Ta3CN2 (Imm2)
functional: LDA
near-Fermi-level density of states (DOS, window half-width ≈ 0.4 eV): 0.233 states/eV per atom

HfTa₄N₅ (I4/mmm, tetragonal), at p = 3 GPa
functional: PBE
calculated energy band gap: 0.00 eV

AlSb (aluminum antimonide)
functional: GW (G₀W₀@PBE)
calculated Eg (direct): 2.207 eV
measured: smallest direct gap 2.2 eV

HfSi₅N₈ (I4̄, tetragonal)
functional: vdW-DF-cx
calculated energy band gap: 3.37 eV

CdMg₆Se₂Te₅ (R3m, rhombohedral)
functional: PBE
average electron effective mass: 0.17 mₑ

ordered RbCuCl₁.₅Br₁.₅ (Cm, monoclinic)
functional: PET-OMat-S (machine-learned potential)
atomic volume: 29.2 Å³/atom

Ca₂NiOsO₆ (P2₁/c, monoclinic)
functional: r2SCAN
largest local magnetic moment (spin contribution): 1.610 Bohr magnetons

AgCuSn₂ (P4mm, tetragonal)
functional: rev-vdW-DF2
remark: doubtful
mean magnitude of the group velocity on the Fermi surface: 8.762 10⁵ m/s

ScSbSe2Te, sheet, +0.5% biaxial strain in its plane
functional: PBEsol
remark: doubtful
electron affinity χ: 4.13 eV

ordered Ta₀.₅Nb₀.₅N (P6̄m2, hexagonal), (0001) biaxial strain, ε = -1.5%
functional: PET-MAD-S 1.6 (machine-learned potential)
atomic volume: 10.4 Å³/atom

cubic tungsten trioxide, (110) biaxial strain, ε = -3%
functional: PBEsol
ΔE vs. the undeformed cell: 37.90 meV per atom
mean in-plane stress (negative in compression): -15.44 GPa

YNi₂Si₂ (I4/mmm, tetragonal), +2.25% equibiaxial strain in (001), other strain components zero
functional: MACE-MPA-0 (machine-learned potential)
ΔE vs. the undeformed cell: 12.01 meV per atom
mean in-plane stress (negative in compression): 5.397 GPa